Computed values

monoclinic ordered TiTa₀.₅Nb₀.₅Co₂Al₂ (Cm) by MS0 (remark: doubtful: it includes the strain energy of another functional's geometry) → E_mix (ref. TiTaCo₂Al₂ and TiNbCo₂Al₂, both Amm2) -0.313 meV per atom